First-principles data

Within r2SCAN, PdMg5Y (Cmcm, No. 63) is found to have a closest Mg–Pd contact distance of 2.69 Å, a closest Y–Pd contact distance of 2.87 Å and a smallest magnesium–magnesium separation d_min of 3.01 Å.

TlBi3O4Cl2 (Amm2) was studied in r2SCAN+rVV10 shifted to the HSE06 gap, where its computed absorption threshold measured from the band-gap energy equals 0.44 eV, its lowest photon energy with direct absorption coefficient α_dir ≥ 10 μm⁻¹ equals 4.09 eV, its optical absorption coefficient for vertical transitions at a wavelength of 589 nm equals 0.00 per μm and its limiting efficiency of a 0.5-micrometre-thick solar cell based on the direct absorption spectrum equals 5.1 %.

Within r2SCAN, Sn2Rh3Y (P6mm, No. 183) is found to have a reflectivity (450 nm) of 43 %, a reflectivity (550 nm) of 49 %, a reflectivity (633 nm) of 59 % and a reflectivity (650 nm) of 60 %.

Within r2SCAN, AlTa5 (Cmmm, No. 65) is found to have a g(EF) of 0.93 per eV per atom.